{"formula": "PtSbSe(11-20) surface", "sg": "P3m1", "case": "film 11.7 angstroms in thickness", "xc": "BEEF-vdW", "remark": "doubtful: it includes the strain energy of another functional's geometry", "surface energy per unit area [J/m²]": 0.64}
{"formula": "InSeO3F", "sg": "P-1", "case": "(001) surface, 6.5 Å film", "xc": "WC", "remark": "doubtful: it includes the strain energy of another functional's geometry", "surface energy per unit area [J/m²]": 0.39}
{"formula": "SrMg2Pt", "sg": "R3m", "case": "(11-20) surface, 11.5 Å film", "xc": "vdW-DF3-opt1", "remark": "doubtful: it includes the strain energy of another functional's geometry", "surface energy per unit area [J/m²]": 0.79}
{"formula": "SrCaTe4(100) surface", "sg": "P4/nbm", "case": "film 6.8 angstroms in thickness", "xc": "MACE-MPA-0 (machine-learned potential)", "surface energy per unit area [J/m²]": 0.34}
{"formula": "Ti2CoNiSi2(010) surface", "sg": "Pmc2_1", "case": "film 20.7 angstroms in thickness", "xc": "DFT-r2SCAN", "surface energy per unit area [J/m²]": 2.75}
{"formula": "Sc2Ga3AlN6(010) surface", "sg": "Cmmm", "case": "film 6.4 angstroms in thickness", "xc": "DFT-HSE06", "surface energy per unit area [J/m²]": 0.86}
{"formula": "La2OSe2(110) surface", "sg": "Cmc2_1", "case": "film 8.0 angstroms in thickness", "xc": "optPBE-vdW", "remark": "doubtful: it includes the strain energy of another functional's geometry", "surface energy per unit area [J/m²]": 0.93}
{"formula": "Pd5Au2Zn2(010) surface", "sg": "C2/m", "case": "film 6.0 angstroms in thickness", "xc": "SG4", "remark": "doubtful: it includes the strain energy of another functional's geometry", "surface energy per unit area [J/m²]": 1.68}
{"formula": "Sc3GaO(110) surface", "sg": "Cmcm", "case": "film 12.7 angstroms in thickness", "xc": "DFT-PBEsol", "surface energy per unit area [J/m²]": 1.55}
{"formula": "Ir3Ga2Al(110) surface", "sg": "P4/mmm", "case": "film 8.5 angstroms in thickness", "xc": "optB88-vdW", "remark": "doubtful: it includes the strain energy of another functional's geometry", "surface energy per unit area [J/m²]": 1.48}
{"formula": "VCo4Al5(101) surface", "sg": "P4/mmm", "case": "film 8.3 angstroms in thickness", "xc": "DFT-PBEsol", "surface energy per unit area [J/m²]": 2.90}
{"formula": "Mg2HgZn2Se5(11-20) surface", "sg": "R3m", "case": "film 4.1 angstroms in thickness", "xc": "r2SCAN+SOC", "remark": "doubtful: it includes the strain energy of another functional's geometry", "surface energy per unit area [J/m²]": 0.31}
{"formula": "CoAuCu4Sn6(10-10) surface", "sg": "P-3m1", "case": "film 3.5 angstroms in thickness", "xc": "HISS", "remark": "doubtful: it includes the strain energy of another functional's geometry", "surface energy per unit area [J/m²]": 0.56}
{"formula": "Zr2MoCu", "sg": "P4/mmm", "case": "(110) surface, 9.4 Å film", "xc": "DFT (LDA)", "remark": "doubtful: it includes the strain energy of another functional's geometry", "surface energy per unit area [J/m²]": 2.08}
{"formula": "TiZnGa(11-20) surface", "sg": "P-6m2", "case": "film 4.2 angstroms in thickness", "xc": "DFT-HSE06", "remark": "doubtful: it includes the strain energy of another functional's geometry", "surface energy per unit area [J/m²]": 1.40}
{"formula": "MgPt5Ag2(100) surface", "sg": "I4/mmm", "case": "film 7.9 angstroms in thickness", "xc": "DFT-PBEsol", "surface energy per unit area [J/m²]": 1.85}
{"formula": "MgRhIn2(001) surface", "sg": "Cmcm", "case": "film 16.8 angstroms in thickness", "xc": "DFT-HSE06", "remark": "doubtful: it includes the strain energy of another functional's geometry", "surface energy per unit area [J/m²]": 1.04}
{"formula": "NaCrSe2", "sg": "R3m", "case": "(11-20) surface, 3.7 Å film", "xc": "SevenNet-0 (machine-learned potential)", "surface energy per unit area [J/m²]": 0.31}
{"formula": "Sc2ZrAl5(100) surface", "sg": "I4/mmm", "case": "film 6.1 angstroms in thickness", "xc": "DFT-r2SCAN", "surface energy per unit area [J/m²]": 1.46}
{"formula": "Ga3Al2P3Sb2(11-20) surface", "sg": "R3m", "case": "film 6.1 angstroms in thickness", "xc": "DFT-r2SCAN", "surface energy per unit area [J/m²]": 0.70}
{"formula": "YAgSe2(11-20) surface", "sg": "P-3m1", "case": "film 12.1 angstroms in thickness", "xc": "r2SCAN+SOC", "remark": "doubtful: it includes the strain energy of another functional's geometry", "surface energy per unit area [J/m²]": 0.66}
{"formula": "MgCdS2", "sg": "Pna21", "case": "(010) surface, 12.2 Å film", "xc": "TPSS", "remark": "doubtful: it includes the strain energy of another functional's geometry", "surface energy per unit area [J/m²]": 0.43}
{"formula": "FrNbF6(11-20) surface", "sg": "R-3", "case": "film 8.1 angstroms in thickness", "xc": "DFT-PBEsol", "surface energy per unit area [J/m²]": 0.07}
{"formula": "VAu3(100) surface", "sg": "P4/nmm", "case": "film 7.8 angstroms in thickness", "xc": "DFT (LDA)", "remark": "doubtful: it includes the strain energy of another functional's geometry", "surface energy per unit area [J/m²]": 1.86}
{"formula": "PoGa2Se4(100) surface", "sg": "I4/m", "case": "film 11.3 angstroms in thickness", "xc": "PET-MAD-S 1.6 (machine-learned potential)", "surface energy per unit area [J/m²]": 0.30}
{"formula": "CaMgAu2", "sg": "R-3m", "case": "(11-20) surface, 9.3 Å film", "xc": "HSEsol", "remark": "doubtful: it includes the strain energy of another functional's geometry", "surface energy per unit area [J/m²]": 0.92}
{"formula": "VCo2NiSi5(11-20) surface", "sg": "P3m1", "case": "film 5.6 angstroms in thickness", "xc": "r2SCAN+rVV10", "remark": "doubtful: the cells may differ in a second way, such as a distortion that only some of them made, so their differences needn't come from the stated change", "surface energy per unit area [J/m²]": 2.33}
{"formula": "NbZnGa(001) surface", "sg": "P4/nmm", "case": "film 13.6 angstroms in thickness", "xc": "DFT-r2SCAN", "surface energy per unit area [J/m²]": 2.10}
{"formula": "Cu3Ge", "sg": "I4/mmm", "case": "(100) surface, 3.7 Å film", "xc": "DFT-PBEsol", "surface energy per unit area [J/m²]": 1.40}
{"formula": "Y3Sc2InN6(100) surface", "sg": "C2/m", "case": "film 5.0 angstroms in thickness", "xc": "r2SCAN+D3(BJ)", "surface energy per unit area [J/m²]": 3.20}
{"formula": "Ti2Bi(100) surface", "sg": "I4/mmm", "case": "film 10.2 angstroms in thickness", "xc": "DFT-r2SCAN", "surface energy per unit area [J/m²]": 1.41}
{"formula": "bct tin(001) surface", "sg": "I4/mmm", "case": "film 11.8 angstroms in thickness", "measured": "Sn (phase not stated): mean surface energy 0.68 J/m² (at melting point)", "xc": "WC", "remark": "doubtful: it includes the strain energy of another functional's geometry", "surface energy per unit area [J/m²]": 0.53}